Computed values

Compound  Method  Remark  D_0 [eV]
InCl₂ + SiCl₃ dissociation channel of the isolated In(SiCl₃)Cl₂ molecule  PBE0-D3(BJ)//ωB97X-D3(BJ)  not checked against measurements  2.42